Calculated properties

Q: What does optB88-vdW give for the (11-20) surface of ZnMoN2 (space group P63mc) (5.8 Å film) (remark: doubtful: it includes the strain energy of another functional's geometry)?
A: The surface energy is 2.67 J/m2.